Simulation summary

When the reaction O-H* + MoCp2H2 → O-MoH(C5H5)2* + H2 (MoCp2H2 = bis(cyclopentadienyl)dihydridomolybdenum) at a full inhibitor layer of bis(dimethylamino)dimethylsilane (bound by SiMe2(NMe2)2 + H* → SiC4H12N* + C2H7N; 2.1 per nm²) on amorphous SiO2 surface bearing 4.1 OH groups per nm² (1.45 nm² cell, gas at 10 Pa) is calculated with transition-state theory on r2SCAN+rVV10 (remark: not checked against measurements; a spectator ligand has slipped on or left its metal; an unconfirmed saddle; one patch of a glass that a learned potential made; the slab has a lower form; with estimated vibrations), the Arrhenius activation energy at 250 °C, relative to the adsorbed state is 3.01 eV, the log10(ν / s⁻¹) of the reaction out of the adsorbed state at 250 °C is 12.7, the log10 k_fwd (k_fwd in s⁻¹, adsorbed reactant) at 250 °C is -16.2, the log10 of the rate constant of the reverse reaction in s⁻¹ at 250 °C is -7.9 and the log10 of the reaction probability per surface collision at 250 °C is -26.7.